Simulation summary

Compound	Space group	Theory	Remark	Harmonic enthalpy of formation at 298 K (from solid Mo and O2 gas at 1 bar) [eV/atom]
Mo$_{8}$O$_{23}$	P2/c, #13	RPBE//rev-vdW-DF2	not checked against measurements; its phonons are doubtful	-1.812